{"formula": "hcp Ag", "sg": "P63/mmc", "xc": "DFT (r2SCAN)", "mean density of states in a window of roughly ±0.2 eV centred on E_F [states/eV per atom]": 0.269, "mean Fermi speed [10⁵ m/s]": 14.25}
{"formula": "V₆PbGe", "sg": "P6̄m2", "xc": "SevenNet-0 (machine-learned potential)", "V/N [A^3/atom]": 15.0}
{"formula": "LiCuS", "sg": "P6₃/mmc", "case": "+3% (0001) biaxial strain, out-of-plane dimension fixed", "experimental value": "LiCuS (phase not stated): optical gap 2.5 eV (assuming forbidden direct transition, sputtered film, optical transmission and reflection)", "xc": "LDA (VWN)", "computed bandgap energy [eV]": 0.46}
{"formula": "CsNa₅S₆", "sg": "Amm2", "xc": "AM05", "computed direct band gap [eV]": 1.603}
{"formula": "SnSb₂Te₄", "sg": "R3̄m", "xc": "LDA (VWN)", "remark": "doubtful: the gap is so narrow that the bands may be crossed or inverted", "computed bandgap energy [eV]": 0.02}
{"formula": "lutetium oxide iodide", "sg": "P4/nmm", "case": "-2% isotropic strain within the (001) plane", "xc": "HSE06@PBE", "computed bandgap energy [eV]": 4.06}
{"formula": "MnFeP₂O₆", "case": "two-dimensional crystal", "xc": "DFT (r2SCAN)", "workfunction [eV]": 5.89}
{"formula": "NbMoN2", "sg": "Pmma", "xc": "DFT (r2SCAN)", "mean density of states in a window of roughly ±0.4 eV centred on E_F [states/eV per atom]": 0.426}
{"formula": "Mo₃Mn₃B₈", "sg": "Pmm2", "xc": "DFT-PBE", "maximum local spin moment [μB]": 1.970}
{"formula": "Mg₂AsO₅", "sg": "Pnnm", "xc": "DFT-PBEsol", "remark": "doubtful", "mean density of states in a window of roughly ±0.4 eV centred on E_F [states/eV per atom]": 0.479}
{"formula": "NbW₃Si₄", "sg": "Pmm2", "xc": "PET-OMAD-S (machine-learned potential)", "arithmetic mean of the Voigt and Reuss shear moduli [GPa]": 57.38, "Young's modulus (Voigt–Reuss–Hill average) [GPa]": 156.8}
{"formula": "antiperovskite Ca₃SnO", "sg": "Pm3̄m", "case": "sheared by +3.6% between the [001] and [110] axes", "xc": "HSEsol", "computed bandgap energy [eV]": 0.33}
{"formula": "CdHgS₂", "sg": "P4̄m2", "xc": "PBE+D4", "remark": "doubtful: the gap is so narrow that the bands may be inverted", "electron effective mass [mₑ]": 0.04}
{"formula": "GeSi₂N₄", "sg": "Pm", "case": "+1.5% [100] uniaxial strain", "xc": "PET-OMAD-S (machine-learned potential)", "E(ε) − E(0) [meV per atom]": 2.057, "tension-positive uniaxial stress [GPa]": 3.938}
{"formula": "Pb₈S₂Se₃Te₃", "sg": "Pmm2", "case": "+1% [001] uniaxial strain", "xc": "DFT-PBE", "maximum first-shell bond length around tellurium [Å]": 3.561, "average Poisson strain [%]": -0.133}
{"formula": "MgLa₄HgSe₈", "sg": "I4̄", "xc": "DFT-PBE", "formation energy per atom [eV per atom]": -1.57}
{"formula": "Si₄GeSn₃", "sg": "Cmm2", "case": "+1.6% isotropic strain within the (001) plane", "xc": "revTPSS", "V/N [A^3/atom]": 26.0}
{"formula": "Ta3Co8Al", "sg": "R3m", "xc": "PW91", "remark": "doubtful: the result may have an error that comes from the set-up or the analysis", "total magnetic moment per atom [μ_B/atom]": 0.15}
{"formula": "Tl₂LiSbI₆", "sg": "Fm3̄m", "case": "with the lattice vectors of Cs₂LiSbI₆", "xc": "DFT (LDA)", "electron effective mass [mₑ]": 0.35}
{"formula": "MoAg", "sg": "P6̄m2", "xc": "EAM (force field)", "remark": "without LO-TO splitting", "highest Γ-point phonon frequency [cm⁻¹]": 190}
{"formula": "Cs2LiLaI6", "sg": "Fm-3m", "xc": "DFT-PBE", "formation energy per atom [eV per atom]": -1.61}
{"formula": "ZrTl", "sg": "P4/nmm", "case": "with the lattice vectors of ZrAg", "xc": "DFT-PBEsol", "mean density of states in a window of roughly ±0.2 eV centred on E_F [states/eV per atom]": 1.057, "mean Fermi speed [10⁵ m/s]": 3.110}
{"formula": "AgCuCoSn", "sg": "F4̄3m", "xc": "LAK", "mean density of states in a window of roughly ±0.2 eV centred on E_F [states/eV per atom]": 0.276, "mean Fermi speed [10⁵ m/s]": 8.519, "DOS spin polarization near E_F [%]": -16.52, "maximum local spin moment [μB]": 1.775}
{"formula": "CdHgSTe", "sg": "R3m", "case": "at 0.5 GPa", "xc": "DFT (r2SCAN)", "minimum optical phonon frequency ω_min at the Γ point (imaginary modes negative) [cm⁻¹]": 20.24}